amorphous SiO2 with 4.1 F per nm², C atom (in C8H24MoN4; bonded to 3 H and N; one of 8 alike) of reacted Mo(NMe2)4 (inserted into a surface Si-O bond), coverage 0.69 per nm²
functional: r2SCAN+rVV10
remark: one small patch, and a learned potential made the glass; the surface is metastable, as it has a lower form; other products may be lower
shortest C–H bond: 1.09 Å
distance from C to its farthest bonded H neighbor: 1.10 Å
C-N bond distance: 1.45 Å
Δz above the uppermost heavy atom of the adsorbate-free surface: 2.6 Å

clean Ge(100)-p(2×2) with buckled dimers, C atom (bonded to 3 H and N; one of 6 alike) of intact adsorbed HfCp(NMe2)3, at a coverage of 0.78/nm²
functional: r2SCAN+rVV10
remark: partly dissociated, with a bond stretched by over 18%
shortest C–H bond: 1.09 Å
distance from C to its farthest bonded H neighbor: 1.10 Å
C-N bond distance: 1.49 Å
Δz above the uppermost heavy atom of the adsorbate-free surface: 0.9 Å

AlN (10-10) face with all top aluminum sites singly occupied by NH2 and all top nitrogen sites singly occupied by hydrogen, C atom (bonded to 3 H and Al; C-Al 1.95 Å) of intact adsorbed AlMe2Cl, at a coverage of 1.08/nm²
functional: r2SCAN+rVV10
shortest C–H bond: 1.09 Å
distance from C to its farthest bonded H neighbor: 1.10 Å
Δz above the uppermost heavy atom of the adsorbate-free surface: 3.2 Å

monoclinic ZrO2(-111) hydroxylated to 4.5 bridged OH groups/nm², C atom (bonded to 3 H and O) of intact adsorbed SiMe3(OMe), at a coverage of 0.75/nm²
functional: r2SCAN+rVV10
remark: a bond of the surface opens
shortest C–H bond: 1.08 Å
distance from C to its farthest bonded H neighbor: 1.09 Å
C-O bond distance: 1.45 Å
Δz above the uppermost heavy atom of the adsorbate-free surface: 1.8 Å

bare Co(0001), C atom (bonded to 3 H and Ga, and to Co of the surface) of intact adsorbed GaMe3, coverage 1.19 per nm²
functional: r2SCAN+rVV10
remark: at best metastable, as a reacted form is lower
shortest C–H bond: 1.09 Å
distance from C to its farthest bonded H neighbor: 1.12 Å
C-Ga bond distance: 2.07 Å
C–Co bond length to the surface: 2.34 Å
Δz above the uppermost heavy atom of the adsorbate-free surface: 2.5 Å

α-Al2O3(1-102) after hydroxylation, with 4.1 OH/nm² in terminal and 4.1 OH/nm² in bridging positions, C atom (in C2H6Al; bonded to 3 H and Al, and to Al of the surface) of reacted AlMe3 (split into C2H6Al (on Al and O) and CH3 (on Al)), at a coverage of 0.82/nm²
functional: r2SCAN+rVV10
remark: other products may be lower
shortest C–H bond: 1.09 Å
distance from C to its farthest bonded H neighbor: 1.10 Å
C-Al bond distance: 2.02 Å
C–Al bond length to the surface: 2.26 Å
Δz above the uppermost heavy atom of the adsorbate-free surface: 0.6 Å

clean C54-TiSi2(001), C atom (in C6H18HfN3; bonded to 3 H and N; C-N 1.45 Å) of reacted HfCp(NMe2)3 (split into C6H18HfN3 (on Si and Ti) and C5H5 (on Ti)), at a coverage of 0.64/nm²
functional: r2SCAN+rVV10
remark: the thin slab distorts; the surface is metastable, as it has a lower form; other products may be lower
shortest C–H bond: 1.10 Å
distance from C to its farthest bonded H neighbor: 1.11 Å
Δz above the uppermost heavy atom of the adsorbate-free surface: 4.9 Å

hydroxylated wurtzite ZnO(10-10), with 3.0 terminal OH, 3.0 bridging OH and 3.0 H2O per nm², C atom (in C4H12NSi; bonded to 2 H, N and C; one of 2 alike) of the adsorbed product of the step O-H* + SiH2(NEt2)2 → O-SiH2(NEt2)* + HNEt2, coverage 0.75 per nm²
functional: r2SCAN+rVV10
remark: the product may have lower forms
shortest C–H bond: 1.09 Å
distance from C to its farthest bonded H neighbor: 1.10 Å
C-N bond distance: 1.46 Å
r(C-C): 1.52 Å
Δz above the uppermost heavy atom of the adsorbate-free surface: 1.8 Å

Ru(0001) with 1 ML of H in fcc sites, C atom (bonded to 2 H and 2 C) of intact adsorbed (3-aminopropyl)triethoxysilane, at a coverage of 0.63/nm²
functional: r2SCAN+rVV10
remark: at best metastable, as a reacted form is lower
shortest C–H bond: 1.09 Å
distance from C to its farthest bonded H neighbor: 1.10 Å
shortest C–C bond length: 1.52 Å
largest bond length d(C–C): 1.55 Å
Δz above the uppermost heavy atom of the adsorbate-free surface: 4.7 Å

(0001)-oriented β-Si3N4 with surface concentrations of 6.0 × 10¹⁴ OH/cm² and 6.0 × 10¹⁴ NH/cm², C atom (in C11H24HfN3; bonded to 3 H and N; one of 6 alike) of reacted HfCp(NMe2)3 (turned into C11H24HfN3 (with H from the slab, on O)), at a coverage of 0.67/nm²
functional: r2SCAN+rVV10
remark: the surface is metastable, as it has a lower form; other products may be lower
shortest C–H bond: 1.09 Å
distance from C to its farthest bonded H neighbor: 1.10 Å
C-N bond distance: 1.45 Å
Δz above the uppermost heavy atom of the adsorbate-free surface: 2.5 Å

amorphous InGaZnO4 with a surface OH density of 6.9 nm⁻², C atom (bonded to 2 H, N and C; C-N 1.45 Å, C-C 1.53 Å; one of 2 alike) of intact adsorbed SiH2(NEt2)2, at a coverage of 0.43/nm²
functional: r2SCAN+rVV10
remark: one small patch, and a learned potential made the glass; the surface is metastable, as it has a lower form; at best metastable, as a reacted form is lower; a bond of the surface opens
shortest C–H bond: 1.09 Å
distance from C to its farthest bonded H neighbor: 1.10 Å
Δz above the uppermost heavy atom of the adsorbate-free surface: 3.2 Å